We ran r2SCAN meta-GGA on Pt2YCa in No. 123 and found that its ρ (I ∥ a) at 300 K is 6.9 μΩ-cm and its electrical resistivity along the c axis at 300 K is 7.0 μΩ-cm.